DFT results

| Crystal | Symmetry | Case | Theory | Remark | Result |
|---|---|---|---|---|---|
| monoclinic ZrO2 | - | silver-for-zirconium substitution (Ag_{Zr}), total magnetic moment 0 μB for q = +1 and 1 μB for q = 0 | DD-r²SCAN | the same atoms are lower as another defect; the spin is unsure; one charge is never the lowest (negative U) | (+/0) CTL above the VBM 1.82 eV; (+/0) CTL below the CBM 4.19 eV |
| HfZrO4 | P21 | Sr on Hf's site, an ordered alloy | DD-RSH-CAM | - | (0/2-) CTL above the VBM 1.92 eV; (0/2-) CTL below the CBM 4.80 eV |
| c-BP | - | potassium-for-boron substitution (K_{B}) | r²SCAN with HSE06 band edges | not converged with the cell's size; a charge may not be stable | (-/2-) CTL above the VBM 1.76 eV; (-/2-) CTL below the CBM 0.20 eV |
| zinc blende CdTe | F-43m | cadmium vacancy (V_{Cd}), lowest-energy configuration for each charge state | HSE | not checked against measurements | (0/2-) CTL above the VBM 0.55 eV; shift per unit pressure of the (0/-2) defect level measured from the valence band edge, E_T − E_V -71 meV/GPa; pressure coefficient of the (0/-2) transition level relative to the conduction band, as depth below the CBM 157 meV/GPa |
| β-Si3N4 | - | hydrogen–vacancy defect pair (H_{i}–V_{Si}), net spin moment: 0 μB for charge -1, 1 μB for charge -2, metastable defect configuration for charge -1 | HSE | a lower electronic state was found; one charge is never the lowest (negative U) | (-/2-) CTL above the VBM 0.65 eV; (-/2-) CTL below the CBM 5.12 eV |
| rutile SnO2 | P42/mnm | tantalum–gallium defect pair (Ta_{Sn}–Ga_{Sn}), lowest-energy configuration for each charge state | HSEsol | not checked against measurements | (+/0) CTL above the VBM 0.25 eV; shift per unit pressure of the (+1/0) defect level measured from the valence band edge, E_T − E_V -7 meV/GPa; pressure coefficient of the (+1/0) transition level relative to the conduction band, as depth below the CBM 60 meV/GPa |
| Al7BN8 | Cm | chromium-for-aluminum substitution (Cr_{Al}), alloy with ordered site occupancy, 4b crystallographic site with 4 adjacent nitrogen atoms, 1.90 Å away on average | DD-RSH-CAM | less sure for a partly filled d or f shell; a charge may not be stable; the carriers may be the host's own; this method missed its lab check | (2-/3-) CTL above the VBM 5.70 eV; (2-/3-) CTL below the CBM 0.20 eV |
| diamond cubic Si | - | platinum–germanium defect pair (Pt_{Si}–Ge_{Si}), total magnetic moment 1 μB for q = +1 and 0 μB for q = 0 | DD-r²SCAN | the spin is unsure; the pair isn't bound at some charges | (+/0) CTL above the VBM 0.40 eV; (+/0) CTL below the CBM 0.75 eV |